{"compound": "gaseous RhCl2Br", "system": "name: bromodichlororhodium", "method": "B2GP-PLYP-D3(BJ)//ωB97X-D3(BJ)", "remark": "a ground state's spin is unsure", "electronic energy of the triplet state with respect to the singlet state [eV]": 0.11, "electronic energy of the quintet relative to the singlet [eV]": 0.41}
{"compound": "amorphous form of InGaZnO4", "system": "O atom (bonded to 2 In and 2 Ga; 3.09 Å from the defect) at an O vacancy holding one H (charge +1; as H on metal; the missing O was bonded to 3 In and 1 Zn; nearest metals In at 2.1 Å, In at 2.3 Å, In at 2.4 Å, Zn at 2.4 Å and Zn at 3.0 Å)", "method": "r²SCAN", "remark": "not checked against measurements; a learned potential made the glass; without the cell's charged background, about 0.2 eV higher per unit of positive charge; with the core hole its sign may differ", "O 1s BE shift (initial state only) vs. mean O BE of the defect-free film [eV]": 0.20, "initial-state O 1s core-level binding energy shift relative to the same atom in the defect-free structure [eV]": 0.08}